Calculated properties

DFT (r2SCAN) run on CaIrGaAl (C2/m), (001) surface, 21.3 Å film finished: surface energy = 1.13 J/m2
PET-MAD-S 1.6 (machine-learned potential) run on Ca3Sn (P63/mmc), (0001) surface, 8.3 Å film finished: surface energy = 0.71 J/m2
HSE12+SOC run on PtSi2 (Pnnm), (110) surface, 12.3 Å film (remark: doubtful: it includes the strain energy of another functional's geometry) finished: surface energy = 1.46 J/m2
MACE-MPA-0 (machine-learned potential) run on Al3AuLa3Si2 (P-62m, #189), (10-10) surface plane, film thickness 6.2 Å finished: surface energy = 0.93 J/m2
TPSS run on MgB4 (Pnma), (001) surface, 7.4 Å film (remark: doubtful: it includes the strain energy of another functional's geometry) finished: surface energy = 2.27 J/m2
hybrid DFT (HSE06) run on AgAuPd (C2, #5), (100) surface plane, film thickness 4.6 Å (remark: doubtful: it includes the strain energy of another functional's geometry) finished: surface energy = 1.01 J/m2
DFT (r2SCAN) run on CuFe4Rh5 (P4/mmm, #123), (101) surface plane, film thickness 11.7 Å finished: surface energy = 2.48 J/m2
AM05 run on Ti2Cu3Al (Cmmm), (010) surface, 19.0 Å film (remark: doubtful: it includes the strain energy of another functional's geometry) finished: surface energy = 2.26 J/m2
SevenNet-l3i5 (machine-learned potential) run on Hf2Rh2In (P4/mbm), (100) surface, 11.3 Å film finished: surface energy = 1.28 J/m2
PET-OMat-S (machine-learned potential) run on Pd2Pt3Zn4 (P-3m1, #164), (10-10) surface plane, film thickness 11.1 Å finished: surface energy = 1.37 J/m2
hybrid DFT (HSE06) run on Hf2CSn (R3m), (11-20) surface, 6.6 Å film (remark: doubtful: it includes the strain energy of another functional's geometry) finished: surface energy = 2.24 J/m2
MACE-MPA-0 (machine-learned potential) run on CuPd2Sc (I4/mmm, #139), (100) surface plane, film thickness 6.0 Å finished: surface energy = 1.43 J/m2
MACE-MPA-0 (machine-learned potential) run on Mg2ScSn3 (Cmmm, #65), (100) surface plane, film thickness 4.5 Å finished: surface energy = 0.64 J/m2
DFT (LDA) run on KNi2P2Sb2 (Immm, #71), (100) surface plane, film thickness 12.6 Å (remark: doubtful: it includes the strain energy of another functional's geometry) finished: surface energy = 0.95 J/m2
TM run on Hg5Se2Te3 (I-4m2, #119), (100) surface plane, film thickness 9.0 Å (remark: doubtful: it includes the strain energy of another functional's geometry) finished: surface energy = 0.16 J/m2
vdW-DF3-opt2 run on ScTlGeCl6 (P312), (11-20) surface, 13.4 Å film (remark: doubtful: it includes the strain energy of another functional's geometry) finished: surface energy = 0.24 J/m2